Computed values

surface reaction CH3CH(CH3)OH_ads → CH3CH(CH3)O_ads + H_ads on Ru(0001) with 9.8 × 10¹⁴ cm⁻² of preadsorbed CO, 1.02 nm² surface supercell
functional: rev-vdW-DF2
remark: this method missed its lab check on clean surfaces' barriers; the barrier may be too high, as the path starts above the reactants' lowest state; any barrier to entering the layer is left out
energy of the transition state relative to the gas-phase reactant: -0.03 eV

SiGe (F-43m) with S on 3.12% of the Si sites (7.3×10²⁰ cm⁻³), ordered alloy, periodic array of neutral dopants, at the undoped r2SCAN lattice, a competing form, site symmetry 3m
functional: DFT-r2SCAN
remark: not checked against measurements
energy relative to the preferred form with site symmetry -43m: 0.19 eV
mean nearest-neighbor distance of S: 2.582 Å
shortest nearest-neighbor distance of S: 2.383 Å
longest nearest-neighbor distance of S: 3.177 Å
displacement of S from the lattice site: 1.00 Å

alpha-Al2O3, (Si_Al–Zr_Al) defect complex, charge -1, spin 1/2, about C1 symmetry, nucleus: Zr with 6 O at 2.10 to 2.23 Å, part of the defect and with the most spin
functional: r2SCAN on HSE06 geometries
remark: hardly checked against measurements for such a metal; this charge is never the stable one; the orbital term is left out, and may be large; the isotropic part lacks core polarization; in a test radical the isotropic part was over 25% off the all-electron value
axial ⁹¹Zr hyperfine coupling b (A∥ = a + 2b): -18.8 MHz

SiCH3 adsorbed on Co/Si-terminated CoSi(100) precovered with 6.8 N per nm², 1.17 nm² cell
functional: RPBE//rev-vdW-DF2
remark: the same calculation in rev-vdW-DF2 missed its lab check on clean surfaces; the surface itself rearranges; the layer rearranges into a lower form than its reference; may include a further rebuilding of the surface
formation energy (against CH4(g), SiH4(g) and H2(g)): 0.08 eV
change in adsorption energy from the clean surface (positive if weaker): -0.13 eV

zinc-blende GaP (F-43m), Zn on Ga's site next to a vacancy of P, charge +1, spin 1/2, about C3v symmetry, nucleus: Ga with 3 P at 2.32 Å, with the most spin, mean of 3 alike
functional: r2SCAN on HSE06 geometries
remark: this charge is never the stable one
net spin on the atom (in its Voronoi cell): 0.205 electrons

aminated monoclinic HfO2(001) covered with bridging NH2 (3.8 per nm²) and bridging OH (3.8 per nm²), band of the bend of NH bonded to two Hf and Si (mixed with the Si-N stretch of NH bonded to two Hf and Si; rock of CH3 bonded to Si; the lower in wavenumber of 2 such; 2 modes per cell) at the reacting site after the step N-H* + SiMe3(NMe2) → N-SiMe3* + HNMe2, 1.1 nm² supercell
functional: rev-vdW-DF2
remark: not checked against measurements; the product may have lower forms
infrared intensity (per cell, field normal to the surface): 20 km/mol

gas-phase reaction GeCl4 + (CH3)2NNH2 → GeCl3NHN(CH3)2 + HCl
functional: transition-state theory with Eckart tunneling on ωB97M-V//ωB97X-D3(BJ)
remark: this method missed its lab check on rates
log10 of the rate constant in cm³ molecule⁻¹ s⁻¹ (100 °C, high-pressure limit): -23.2
log10 of the rate constant in cm³ molecule⁻¹ s⁻¹ (200 °C, high-pressure limit): -21.5
log10 of the rate constant in cm³ molecule⁻¹ s⁻¹ (300 °C, high-pressure limit): -20.4
log10 of the rate constant in cm³ molecule⁻¹ s⁻¹ (400 °C, high-pressure limit): -19.6

bare bixbyite Y2O3(111) surface, reaction Y* + CH3COOH(g) → Y(CH3COO)* + H* (on O) at a top Y atom (originally bonded to 5 O), surface unit cell of 1.94 nm²
functional: RPBE//r2SCAN+rVV10
remark: not checked against measurements; a state may be metastable
reaction energy of the ligand's uptake: -1.81 eV